Simulation summary

formula & space group & case & method & remark & result & measured \\
\hline
Cu12AlZnBi2 & P-6m2 & -0.8% uniaxial strain along [11-20] & PBEsol & - & length of lattice vector c 8.405 Å; density ρ 9.668 g/cm3; mean NN distance 2.554 Å; d$_{min}$(Al–first shell) 2.621 Å; distance from aluminum to the furthest atom in its first coordination sphere 2.757 Å; average transverse strain 0.311 % & - \\
tetragonal AlNbO$_6$Sr$_2$ & P4/mmm & [100] axis strained uniaxially by +1.5% & r2SCAN & - & length of lattice vector c 7.760 Å; density ρ 5.350 g/cm3; mean NN distance 2.083 Å; d$_{min}$(O–first shell) 1.930 Å; distance from oxygen to the furthest atom in its first coordination sphere 1.995 Å; average transverse strain -0.352 % & - \\
TlGaSeTe & R3m & - & r2SCAN+D3(BJ) & doubtful & length of lattice vector c 25.00 Å & - \\
tetragonal ordered HgS$_{0.8}$Se$_{0.2}$ & I$\bar{4}$m2 & - & PBEsol & doubtful & length of lattice vector c 29.59 Å & - \\
tetragonal AlAsS$_2$Se$_2$ & P$\bar{4}$ & [110] axis strained uniaxially by -2% & PBE+D3(BJ) & - & length of lattice vector c 8.420 Å; density ρ 3.453 g/cm3; mean NN distance 2.287 Å; d$_{min}$(Al–first shell) 2.275 Å; distance from aluminum to the furthest atom in its first coordination sphere 2.416 Å; average transverse strain 0.971 % & - \\
tetragonal CdO$_2$Sn & P4mm & - & PBE+D3(BJ) & - & length of lattice vector c 4.326 Å; density ρ 6.415 g/cm3; mean NN distance 2.221 Å & - \\
hexagonal GePd$_2$ & - & (10$\bar{1}$0) biaxial strain, ε = +3% & PBEsol & - & length of lattice vector c 3.546 Å; density ρ 10.48 g/cm3; mean NN distance 2.499 Å; d$_{min}$(Ge–first shell) 2.442 Å; distance from germanium to the furthest atom in its first coordination sphere 2.833 Å; relative change in the (10$\bar{1}$0) interplanar spacing -3.670 % & unstrained GePd2 (Fe2P type, P-62m): a = 6.712, c = 3.408 Å, density 10.69 g/cm³ (X-ray density) \\
tetragonal CoMnPt$_6$ & P4mm & [100] axis strained uniaxially by +0.5% & PBEsol & - & length of lattice vector c 7.700 Å; density ρ 18.62 g/cm3; mean NN distance 2.705 Å; d$_{min}$(Co–first shell) 2.686 Å; distance from cobalt to the furthest atom in its first coordination sphere 2.734 Å; average transverse strain -0.175 % & - \\